Computed values

crystal & case & method & remark & result \\
\hline
an O vacancy in amorphous InGaZnO4 of low density (5.24 g/cm³) & 168-atom sample no. 7, Fermi level at the conduction band minimum, against ½O2 & hybrid DFT (HSE06) & a learned potential made the glass; not checked against measurements; corrected for the glass's own relaxation; a lower path may be missing & formation plus migration energy for long-range diffusion, from the lowest-energy site, charge state +2 3.98 eV \\
amorphous indium gallium zinc oxide (In:Ga:Zn = 2:1:3 in atomic ratio) with interstitial hydrogen & 162-atom model no. 3, E_F = E_CBM, chemical potential from ½H2 & HSE06 (relaxed in HSE06) & a learned potential made the glass; the activation energy is too high, to judge by measurements & formation plus migration energy for long-range diffusion, from the lowest-energy site, charge state +1 0.28 eV \\
interstitial H in amorphous In-Ga-Zn oxide (In:Ga:Zn = 1:3:2) & 168-atom sample no. 7, Fermi level at the conduction band minimum, against ½H2 & HSE06 (relaxed in HSE06) & a learned potential made the glass; the activation energy is too high, to judge by measurements & formation plus migration energy for long-range diffusion, from the lowest-energy site, charge state +1 0.67 eV \\
O vacancy in a-In2O3 & 180-atom model no. 1, E_F = E_CBM, chemical potential from ½O2 & HISS & a learned potential made the glass; not checked against measurements; corrected for the glass's own relaxation; a lower path may be missing & formation plus migration energy for long-range diffusion, from the lowest-energy site, charge state +2 2.99 eV \\